Calculated properties

We ran HISS on a regular O atom near the interface of amorphous Al2O3 on amorphous InGaZn4O7 (0.2 Å into the amorphous InGaZn4O7 from interface 2, total charge +1, reaction: O-H → H on another O, sought towards the channel's middle) (remark: one path at one site in one model; may include a change elsewhere in the stack; not checked against measurements) and found that its ETS − EIS is 0.72 eV, its backward barrier is 0.38 eV and its reaction energy, ΔE is 0.34 eV.
When a missing O atom near the interface of noncrystalline SiO2 with the β-Ga2O3(-201) surface (1.0 Å into the β-Ga2O3 from interface 1, total charge +1, reaction: H in the O vacancy → the vacancy + H on a nearby anion) is calculated with hybrid DFT (HSE06) (remark: one path at one site in one model; not checked against measurements), the ETS − EIS is 2.00 eV, the backward barrier is 0.46 eV and the reaction energy, ΔE is 1.54 eV.